Simulation summary

[r²SCAN] Ag4Zn4Al3GaTe12 (P1): mixing enthalpy with respect to Cm AgZnGaTe3 and Cm AgZnAlTe3 = 0.141 meV atom⁻¹